* Ti5Sn intermetallic (Cmmm): HSE06 hybrid DFT calculated energy band gap 0.0 eV